Calculated properties

DFT (r2SCAN) predicts that HfNbH3 (R3m) has a net spin moment of 0.00 μB per atom.
r2SCAN+rVV10 gives sodium samarium selenide (NaSmSe2) (R-3m) a V/N of 26.2 Å³ per atom.